{"formula": "monoclinic KRb3Te2Br8I4", "sg": "Pm", "xc": "hybrid DFT (HSE06)", "mean K–neighbor distance (5 nearest neighbors) [Å]": 3.541, "mean Rb–neighbor distance (5 nearest neighbors) [Å]": 3.643}
{"formula": "tetragonal MgRh2Al", "sg": "P4/mmm", "case": "substitutional In impurity at the Mg site (In_Mg), 1/8 substitution", "xc": "DFT (PBEsol)", "energy of substitution [eV]": -0.22}
{"formula": "CaAuSb", "sg": "P63mc", "xc": "hybrid DFT (HSE06)", "mean density of states in a window of roughly ±0.2 eV centred on E_F [states/eV per atom]": 0.010}
{"formula": "hexagonal SrLaIn", "sg": "P63/mmc", "case": "(10-10) surface plane, 9.7 Å slab", "xc": "DFT (LDA)", "remark": "doubtful: it includes the strain energy of another functional's geometry", "specific surface energy [J/m²]": 1.09}
{"formula": "tetragonal Pb4Se3Te", "sg": "P4/mmm", "case": "substitutional P impurity at the Te site (P_Te), 1/4 substitution", "xc": "optB88-vdW", "remark": "doubtful: it includes the strain energy of another functional's geometry", "energy of substitution [eV]": 1.34}
{"formula": "stibnite Sb2S3", "sg": "Pnma", "case": "Zr substituting for Sb (3-fold site), 1 in 16", "measured": "undoped Sb2S3 (antimonite, Pnma): band gap = 1.7 eV", "xc": "HSE06+D3(BJ)", "calculated widest DOS gap near the Fermi level E_F [eV]": 1.434, "calculated electronic gap between occupied and empty levels [eV]": 0.000}
{"formula": "tetragonal Sr3GeO5", "sg": "I4/mcm", "case": "substitutional Ga impurity at the Ge site (Ga_Ge), 1/4 substitution", "xc": "PET-OMat-S (machine-learned potential)", "energy of substitution [eV]": 1.16}
{"formula": "tetragonal Al7As5Sb2", "sg": "I-4m2", "case": "neutral Sb monovacancy (V_Sb), 28-atom supercell", "xc": "DFT (r2SCAN)", "average outward displacement of the defect's nearest neighbors [Å]": -0.296, "largest atomic shift in the host crystal [Å]": 0.314}